With WC, we obtain for Al₂Zr₄CN [P-31m] (remark: doubtful: it includes the strain energy of another functional's geometry) a formation energy of -0.99 eV per atom. With MACE-MPA-0 (machine-learned potential), we obtain for ordered Hg₀.₇₅Zn₀.₂₅S₀.₅Se₀.₅ [P3m1] a formation energy of -0.28 eV per atom. With LDA, we obtain for GaSrSO₂ [P4/mmm] a formation energy of -1.71 eV per atom. With r²SCAN, we obtain for WTiCAl [R3m] (remark: doubtful: it includes the strain energy of another functional's geometry) a formation energy of -0.43 eV per atom.